LDA gives hexagonal Al3Ti4 [#191] a lowest zone-centre optic mode frequency (negative when imaginary) of 162.4 1/cm.

PBEsol predicts that rhombohedral ordered PbSe0.8Te0.2 [#166] (at p = 8 GPa) has a lowest zone-centre optic mode frequency (negative when imaginary) of 42.92 1/cm.

r2SCAN gives orthorhombic Si2CN4 [#41] (biaxial ε_∥ = +1%, (001) plane) a lowest zone-centre optic mode frequency (negative when imaginary) of 117.9 1/cm, a mean high-frequency relative permittivity of 3.351 and a n_avg (long-wavelength limit, mean over directions) of 1.831.

r2SCAN predicts that monoclinic TaVGe4 [#12] (at p = 10 GPa) has a lowest zone-centre optic mode frequency (negative when imaginary) of 147.5 1/cm.

r2SCAN gives rhombohedral ordered Cd0.6Zn0.4S0.8Se0.2 [#160] (-0.5% uniaxial deformation along [11-20]) a lowest zone-centre optic mode frequency (negative when imaginary) of 26.31 1/cm.

r2SCAN predicts that trigonal PdKCsC2 [#156] has a lowest zone-centre optic mode frequency (negative when imaginary) of 35.49 1/cm.

PET-OMAD-S+D3(BJ) (machine-learned potential) predicts that CuAu-type GaCuTe2 has a lowest zone-centre optic mode frequency (negative when imaginary) of 48.91 1/cm.

PBEsol gives BeCd2O3 [Imm2] (-2.4% biaxial strain in the (001) plane) a lowest zone-centre optic mode frequency (negative when imaginary) of 55.11 1/cm.

PBEsol predicts that tetragonal ZnPt2TiLa [#119] (biaxial ε_∥ = +2.25%, (100) plane) has a lowest zone-centre optic mode frequency (negative when imaginary) of 76.20 1/cm.

r2SCAN gives orthorhombic CrC [#63] a lowest zone-centre optic mode frequency (negative when imaginary) of 169.7 1/cm.

PBEsol gives rhombohedral Ga2BaAs2 [#166] a lowest zone-centre optic mode frequency (negative when imaginary) of 64.16 1/cm.

r2SCAN predicts that HgSiF6 [R-3] has a lowest zone-centre optic mode frequency (negative when imaginary) of 112.2 1/cm.

PBEsol predicts that rhombohedral Sr2BN2Cl [#166] has a lowest zone-centre optic mode frequency (negative when imaginary) of 53.76 1/cm, a mean high-frequency relative permittivity of 3.494, a n_avg (long-wavelength limit, mean over directions) of 1.869 and a birefringence (n_e − n_o) of 0.069.

PET-OMat-S (machine-learned potential) gives tetragonal PtRh2Ru [#119] (+1.5% uniaxial deformation along [001]) a lowest zone-centre optic mode frequency (negative when imaginary) of 141.1 1/cm.

r2SCAN+D3(BJ) gives α-CO [P213] (at 0.5 GPa) (remark: doubtful: two programs disagree under rVV10) a lowest zone-centre optic mode frequency (negative when imaginary) of 53.19 1/cm.

PET-OMat-S (machine-learned potential) predicts that cubic IrRh3 [#221] (-1.5% uniaxial deformation along [001]) has a lowest zone-centre optic mode frequency (negative when imaginary) of 144.5 1/cm.